{"compound": "AlMe3 adsorbed on amorphous Al2O3 with 7.2 OH per nm²", "system": "coverage 0.90 per nm², intact", "method": "r2SCAN+rVV10", "remark": "one small patch, and a learned potential made the glass; the surface is metastable, as it has a lower form; at best metastable, as a reacted form is lower in r2SCAN+rVV10; a bond of the surface opens", "shortest bond from adsorbate Al to surface O [Å]": 1.90, "largest change in Al-C bond length on adsorption [Å]": 0.041}
{"compound": "scission of chain-like *C6 into *CCCCC and *C on the (211) facet of Rh", "system": "chain-C6: a chain of bare carbon atoms", "method": "rev-vdW-DF2", "remark": "not checked against measurements", "reaction energy (each species adsorbed separately) [eV]": -0.32}
{"compound": "m-hafnium dioxide", "system": "Au_Hf center, total magnetic moment 0 μB for q = +1 and 1 μB for q = 0, metastable configuration at q = 0", "method": "DFT (r2SCAN)", "remark": "one charge is never the lowest (negative U); the host also self-traps holes; such barriers missed their lab check, and real ones can be far lower", "classical capture barrier from the configuration-coordinate curves (hole capture at charge 0) [eV]": 0.00, "Marcus capture barrier (hole capture at charge 0) [eV]": 0.00}
{"compound": "dissociation of adsorbed CH2C(O)CHC(CH2)O into adsorbed CH2C(O)CHC(CH)O and H on Pt(111)", "method": "optB88-vdW//rev-vdW-DF2", "remark": "not checked against measurements", "reaction energy (each species adsorbed separately) [eV]": 0.23}
{"compound": "iridium", "space_group": "Fm-3m", "system": "hop of a single Zn impurity into an adjacent Ir vacancy, hop length 2.72 Å, hop vector (0, 0.5, 0.5) in units of the lattice vectors a, b, c", "method": "DFT (r2SCAN)", "remark": "not checked against measurements", "energy barrier [eV]": 0.51}
{"compound": "adsorbed SiCl4 on Mo(321)", "method": "r2SCAN+rVV10//rev-vdW-DF2", "remark": "the same calculation in rev-vdW-DF2 missed its lab check on binding energies; some starts fell apart, so it may be short-lived", "harmonic free energy of adsorption at 10 Pa (200 °C) [eV]": 0.27, "harmonic free energy of adsorption at 10 Pa (300 °C) [eV]": 0.50, "harmonic free energy of adsorption at 10 Pa (400 °C) [eV]": 0.72}
{"compound": "the reaction Ru(CH2)* → Ru* + CH2* on Ru(0001)", "method": "optB88-vdW//rev-vdW-DF2", "remark": "the same calculation in rev-vdW-DF2 missed its lab check", "activation barrier from the adsorbed reactant [eV]": 0.25}
{"compound": "cleavage of the Ga–As bond by aqueous OH⁻ in the GaCl2(H2O)-AsH2 cluster model of GaAs", "system": "hydrolysis reaction, 3 additional explicit waters, etchant concentration 1 mol/L", "method": "ωB97M-V/SMD//B3LYP-D4", "remark": "this method missed its lab check; the metal has fewer neighbors than in many solids, so may react far more easily than its film; the metal may hold too few waters; ωB97M-V's barriers on metals are below measured ones", "gas-phase electronic part of the Gibbs energy barrier at 25 °C [kJ/mol]": 132.2, "continuum solvation part of the Gibbs energy barrier at 25 °C [kJ/mol]": -24.4, "zero-point part of the Gibbs energy barrier at 25 °C [kJ/mol]": -2.2, "thermal enthalpy part of the Gibbs energy barrier at 25 °C [kJ/mol]": -2.7, "entropic (-TΔS) part of the Gibbs energy barrier at 25 °C [kJ/mol]": 4.6}
{"compound": "amorphous In_3W_1Zn_2O_x", "method": "DFT (r2SCAN)", "remark": "a learned potential made the glass; not checked against measurements", "mean Bader charge of In [e]": 1.96, "mean Bader charge of W [e]": 3.07, "mean Bader charge of Zn [e]": 1.33, "mean Bader charge of O [e]": -1.22}
{"compound": "low-density amorphous InGaZnO4 (5.24 g/cm³)", "system": "Zn atom (bonded to 4 O; 3.34 Å from the defect) at an O vacancy (charge 0; the missing O was bonded to 3 In and 1 Zn; nearest metals In at 1.5 Å, In at 2.0 Å, Zn at 2.8 Å, In at 2.8 Å and In at 3.3 Å)", "method": "DFT (r2SCAN)", "remark": "not checked against measurements; a learned potential made the glass; with the core hole its sign may differ", "initial-state Zn 1s binding-energy shift (relative to its element's mean in the defect-free film) [eV]": -0.32, "initial-state Zn 1s binding-energy shift (relative to the same atom without the defect) [eV]": -0.26}
{"compound": "single Ru atom on freestanding pristine monolayer InSe", "method": "r2SCAN+rVV10", "remark": "not checked against measurements; may not be converged; a trap on the path costs more to leave; this method shows no barrier at that structure", "barrier to pass through the sheet from where it lands [eV]": -0.15}
{"compound": "O-deficient site (V_O) with added H close to the a-Al2O3/a-In3GaZn2O8 interface", "system": "at a depth of 2.6 Å in amorphous In3GaZn2O8 from interface 1", "method": "hybrid DFT (HSE06)", "remark": "one site in one model; the passivant doesn't stay bonded at the defect; not checked against measurements", "binding energy (positive if bound) relative to a free H atom (charge +1 before and after) [eV]": 3.26}